{"compound": "cubic Ba2CaSeO6", "space_group": "Fm-3m", "method": "the study of doping limits (r2SCAN, against HSE06's band edges)", "p-type doping limit above the VBM [eV]": 0.89, "n-type pinning energy below the CBM [eV]": 1.54, "lower of the n-type and p-type doping limits [eV]": 0.89}
{"compound": "orthorhombic tin dioxide (SnO2)", "space_group": "Pbcn", "method": "the study of doping limits (r2SCAN, against HSE06's band edges)", "p-type doping limit above the VBM [eV]": 1.01, "n-type pinning energy below the CBM [eV]": -2.43}
{"compound": "monoclinic Zn4PSeSCl", "space_group": "Pc", "method": "the study of doping limits (r2SCAN, against HSE06's band edges)", "p-type doping limit above the VBM [eV]": 1.08, "n-type pinning energy below the CBM [eV]": 1.13, "lower of the n-type and p-type doping limits [eV]": 1.08}
{"compound": "Li2GaAlSi4As8", "space_group": "P-4", "method": "the study of doping limits (r2SCAN, against HSE06's band edges)", "p-type doping limit above the VBM [eV]": 0.48, "n-type pinning energy below the CBM [eV]": 0.28, "lower of the n-type and p-type doping limits [eV]": 0.28}
{"compound": "NaScS2", "space_group": "R-3m", "method": "the study of doping limits (r2SCAN, against HSE06's band edges)", "p-type doping limit above the VBM [eV]": 0.15, "n-type pinning energy below the CBM [eV]": -0.53, "larger of the doping-limit offsets E_C − E_lim(n) and E_lim(p) − E_V [eV]": 0.15}
{"compound": "CsGaSe2-mC16", "space_group": "C2/c", "method": "the study of doping limits (r2SCAN+rVV10, against HSE06's band edges)", "p-type doping limit above the VBM [eV]": -0.24}
{"compound": "tetragonal Bi2MgO4", "space_group": "P42/mbc", "method": "the study of doping limits (r2SCAN, against HSE06's band edges)", "p-type doping limit above the VBM [eV]": 1.19}
{"compound": "TlGaTi4O10", "space_group": "I4/m", "method": "the study of doping limits (r2SCAN, against HSE06's band edges)", "p-type doping limit above the VBM [eV]": 1.92, "n-type pinning energy below the CBM [eV]": 0.81, "lower of the n-type and p-type doping limits [eV]": 0.81}
{"compound": "Na2TaNbTe4", "space_group": "Pmmn", "method": "the study of doping limits (r2SCAN+rVV10, against HSE06's band edges)", "p-type doping limit above the VBM [eV]": -0.11, "n-type pinning energy below the CBM [eV]": 1.01}
{"compound": "Cd2SnGeN4", "space_group": "Pc", "method": "the study of doping limits (r2SCAN+rVV10, against HSE06's band edges)", "p-type doping limit above the VBM [eV]": 1.57, "n-type pinning energy below the CBM [eV]": -1.70}
{"compound": "tetragonal titanium dioxide (TiO2)", "space_group": "I4/mmm", "method": "the study of doping limits (r2SCAN, against HSE06's band edges)", "p-type doping limit above the VBM [eV]": 1.21, "n-type pinning energy below the CBM [eV]": -1.00}
{"compound": "orthorhombic HfSnO4", "space_group": "Cmmm", "method": "the study of doping limits (r2SCAN, against HSE06's band edges)", "p-type doping limit above the VBM [eV]": 0.67, "n-type pinning energy below the CBM [eV]": -0.45}